Compound & Case & Functional & Remark & E$_{rel}$ of the parent crystal (reference: bulk monoclinic P21/c) [meV per cation] \\
\hline
free-standing (101) slab of polar orthorhombic (Pca21) ZrO$_{2}$ with 8 cation layers & polar axis c, with 1 × (3 O replaced by 2 N) on each face per 37 Å² cell, faces named by its polarization as cut & r2SCAN+rVV10 & not checked against measurements & 34.8 \\
free-standing (201) slab of antipolar orthorhombic (Pbca) Hf$_{0.5}$Zr$_{0.5}$O$_{2}$ with 3 cation layers & pristine surface, alternating planes of hafnium and zirconium, indexed using lattice parameters 10.0, 5.2 and 5.1 Å & r2SCAN on r2SCAN+rVV10 geometries & not checked against measurements & 40.9 \\
free-standing (101) slab of polar orthorhombic (Pca21) HfO$_{2}$ with 8 cation layers & c is the polar axis, no adsorbates, in-plane lattice allowed to relax, areas and surface polarity labels refer to the as-cut slab & r2SCAN+rVV10 & not checked against measurements & 44.8 \\